When Tc₂MgBa₃O₉ (P3̄m1, #164) is calculated with r2SCAN, the magnitude of C_Q(Tc) is 14.5 MHz and the Tc NQR frequency ν_NQR (highest line) is 2.41 MHz.
When Ga₈Co₂Eu (Pbam, #55) is calculated with r2SCAN, the n(Ga 4s) per atom summed over filled states is 1.0, the centroid of the occupied Ga 4s PDOS (E_F = 0) is -6.70 eV, the n(Ga 4p) per atom summed over filled states is 2.0 and the centroid of the occupied Ga 4p PDOS (E_F = 0) is -4.11 eV.
When IrPdSbO₆ (P3̄1c, #163) is calculated with HSE06, the calculated single-spin-channel band gap is 2.43 eV.
When MnPd14Zn (Amm2) is calculated with r2SCAN, the nearest-neighbour bond length d(Mn–Pd) is 2.69 Å, the nearest-neighbour bond length d(Pd–Zn) is 2.69 Å and the nearest-neighbour Pd–Pd distance is 2.73 Å.
When CoFeMgP₂ (I4̄m2, #119) is calculated with r2SCAN, the n(Fe 3d) per atom summed over filled states is 7.2, the centroid of the occupied Fe 3d PDOS (E_F = 0) is -2.24 eV, the n(Co 3d) per atom summed over filled states is 8.1, the centroid of the occupied Co 3d PDOS (E_F = 0) is -2.55 eV, the n(P 3p) per atom summed over filled states is 3.8 and the centroid of the occupied P 3p PDOS (E_F = 0) is -5.63 eV.
We ran r2SCAN+rVV10 on MgYTlBr₆ (P3̄1c, #163) and found that its magnitude of C_Q(Mg) is 0.588 MHz, its Mg NQR frequency ν_NQR (highest line) is 0.177 MHz, its principal EFG component V_zz at the Br site is -10.7 ×10²¹ V/m², its Br-site field-gradient asymmetry parameter is 0.11, its magnitude of C_Q(Br) is 79.7 MHz and its Br NQR frequency ν_NQR (highest line) is 39.9 MHz.
We ran HSE06 on Ba6IrSe2Br3 (C2/m) and found that its size of the largest magnetic moment inside any iridium atomic sphere is 0.14 μ_B.
When Na2CS3 (C2/c) is calculated with HSE06, the calculated direct band gap is 2.64 eV and the calculated E_g^SOC is 2.21 eV.